Computed values

formula & system & functional & remark & QCC C_Q for In-115 [MHz] & η (EFG) \\
\hline
amorphous InGaZnO4 & In atom (neighbours O at 2.05, 2.11, 2.22, 2.25, 2.27 and 2.61 Å; nearest metal Zn at 3.04 Å; 2.66 Å from the defect) at interstitial H (charge +1; as a hydroxyl; nearest metals Ga at 2.4 Å, In at 2.5 Å, In at 2.7 Å, In at 2.9 Å and In at 3.0 Å) & HSE06 on r2SCAN geometries & such values missed their lab check, which had only other elements; a learned potential made the glass & -358 & 0.13 \\